| formula | space group | theory | net magnetic moment μ [Bohr magnetons per atom] |
|---|---|---|---|
| MgZn2Se3 | Cc | r2SCAN meta-GGA | 0.00 |
| Co2GaGe | Fm-3m | r2SCAN meta-GGA | 0.36 |